Computed values

With HSE06 on r²SCAN geometries, we obtain for a Zn atom (bonded to 4 O; to 5 O without the defect; 2.51 Å from the defect) at an O vacancy (charge 0; the missing O was bonded to 2 Ga and 3 Zn; nearest metals Zn at 1.7 Å, Ga at 1.7 Å, Ga at 2.3 Å, Zn at 2.4 Å and Zn at 2.5 Å) in a-InGaZnO4 (low density, 5.53 g/cc) (remark: such values missed their lab check; a learned potential made the glass) a C_Q(⁶⁷Zn) of 15.8 MHz.